Formula & Symmetry & System & Method & Remark & Result \\
\hline
Rb5H3Cl2 & #12 & V_Cl^{0} center, supercell size: 30 atoms, reference: pure elements & LDA & doubtful: it includes the strain energy of another functional's geometry & defect formation energy 4.73 eV \\
Sr3SeTe2 (001) & #71 & d_slab = 6.9 Å & HSE06 & - & electron affinity (EA) 2.64 eV \\
BaAgF5 (010) & #2 & d_slab = 13.5 Å & r²SCAN+D3(BJ)-ATM & - & electron affinity (EA) 6.60 eV \\
Co8Au & #139 & - & MACE-MPA-0 (machine-learned potential) & without LO-TO splitting & ω_max(Γ) 226 1/cm \\
TiCo2 & #62 & - & LDA & - & density of states within about 0.4 eV of the Fermi energy 1.049 states/eV per atom; spin polarization near the Fermi level -9.70 %; largest local magnetic moment (spin contribution) 0.255 μB \\
zinc metasilicate & #160 & N_O center (site 1 of 3), x_N = 4.76% & vdW-DF2 & - & total spin magnetic moment of the cell 1 μB; largest local magnetic moment (spin contribution) 0.512 μB \\
MnCoFe6Pd2Ni2 & #6 & - & OFR2 & - & density of states within about 0.4 eV of the Fermi energy 0.974 states/eV per atom; spin polarization near the Fermi level -32.56 %; largest local magnetic moment (spin contribution) 2.774 μB \\
LaFeSn3 (100) & #107 & d_slab = 4.7 Å & HSE06 & doubtful: it includes the strain energy of another functional's geometry & E_surf 0.13 J/m² \\
Ge7S2Se2Te3 & #8 & Se_S^{0} center (site 1 of 2), 56 atoms per supercell & r2SCAN & - & mean outward displacement of first-shell atoms from the defect site 0.063 Å; maximum displacement of a host atom from its unrelaxed position 0.074 Å \\
CdHgTe2 & P3m1 & Tl substituting for Hg, 1 in 9 & r2SCAN & doubtful & substitution energy 0.34 eV \\
NbW2Mo3 & #65 & - & PET-MAD-S 1.6 (machine-learned potential) & - & volume 16.1 A^3/atom \\
ordered Zr0.5Ti0.5B2 (11-20) & #191 & d_slab = 6.2 Å & r²SCAN+D3(BJ) & - & E_surf 4.18 J/m² \\